Computed values

Calculations on CH3CH(CH3)OH adsorbed on Ir(111) with rev-vdW-DF2 yield a shortest bond from adsorbate O to surface Ir of 2.25 Å, a C-C bond length within the adsorbate of 1.51 Å and a C-O bond length within the adsorbate of 1.48 Å.